Calculated properties

1. Nb4AuSiC2 (P-6m2), neutral C vacancy, 32-atom cell: r2SCAN density of states within about 0.4 eV of the Fermi level 0.507 states/eV per atom
2. orthorhombic CaSiN2 (No. 33), oxygen substituting for nitrogen (O_{N}) (site 1 of 2), on 1 of 16 sublattice sites: SevenNet-l3i5+D3(BJ) (machine-learned potential) substitution energy -1.70 eV
3. rhombohedral Ge3Si (No. 160), indium substituting for germanium (In_{Ge}) (site 1 of 6), on 1 of 24 sublattice sites: r2SCAN lattice constant a 3.978 Å, lattice constant c 39.20 Å, mean distance from the doped site to its 4 nearest neighbours 2.558 Å, change in volume per atom 1.531 %
4. trigonal KNaCu2Te2 (No. 164), (11-20) face, thickness t = 8.8 Å: HSE06 calculated smallest direct gap 2.419 eV
5. monoclinic BaBOF3 (No. 14), chlorine substituting for fluorine (Cl_{F}) (site 1 of 3), on 1 of 24 sublattice sites: HISS (remark: doubtful: the cell isn't fully relaxed) calculated widest gap near the Fermi level 9.401 eV, calculated gap between filled and empty levels 9.401 eV
6. chalcopyrite-type ZnGeP2, tin substituting for germanium (Sn_{Ge}), on 1 of 16 sublattice sites: PBEsol substitution energy 0.23 eV
7. Rb2TeBr6 (I4/m), (101) surface, 18.6 Å film: r2SCAN surface energy 0.07 J/m²
8. Ca3MgTi4O12 (Pm): MACE-MPA-0 (machine-learned potential) (remark: doubtful: the cell and its end members may not have kept one structure) energy of mixing from CaTiO3 and MgTiO3 in the Pnma structure 11.61 meV/atom